| crystal | case | method | shortest interfacial C-Pt bond, adsorbate C to substrate Pt [Å] |
|---|---|---|---|
| C2H4 adsorption complex on clean Pt(111) | coverage 0.94 per nm², intact | vdW-DF2 | 2.17 |